Computed values

| crystal | case | method | remark | initial-state ΔBE(O 1s) vs. the O mean in the defect-free film [eV] | O 1s BE shift (initial state only, same atom, defective minus pristine) [eV] |
|---|---|---|---|---|---|
| InGaZnO4 in a low-density amorphous state at 4.75 g/cm³ | O atom (bonded to 2 In and 1 Ga; 3.57 Å from the defect) at interstitial H (charge +1; as a hydroxyl; nearest metals In at 2.5 Å, In at 2.6 Å, In at 2.7 Å, Zn at 2.9 Å and Ga at 3.2 Å) | r2SCAN | not checked against measurements; a learned potential made the glass; without the cell's charged background, about 0.2 eV higher per unit of positive charge; with the core hole its sign may differ | 0.45 | 0.28 |